Computed values

When one H2 molecule on free-standing graphene with a 21.8° tilt boundary of pentagons and heptagons (at the bottom of the physisorption potential well) is calculated with r2SCAN+rVV10, the distance of its centre of mass from the sheet's mid-plane is 2.96 Å, the lateral distance of its centre of mass from the defect's centre is 0.05 Å, the acute angle between the molecule's axis and the sheet's normal is 84 degrees, the Bader charge of the molecule is 0.00 e, the shortest distance from the molecule's H to the sheet's C is 3.12 Å and the H-H bond length in the molecule is 0.744 Å. We ran r2SCAN+rVV10 on N2/porous h-BN (one molecule, free-standing monolayer, one six-atom ring removed, one H on each of the 6 pore-edge atoms) (at the bottom of the physisorption potential well) and found that its distance of its centre of mass from the sheet's mid-plane is 2.65 Å, its lateral distance of its centre of mass from the defect's centre is 0.67 Å, its acute angle between the molecule's axis and the sheet's normal is 70 degrees, its Bader charge of the molecule is -0.01 e, its shortest distance from the molecule's N to the sheet's H is 3.06 Å and its shortest distance from the molecule's N to the sheet's N is 3.48 Å.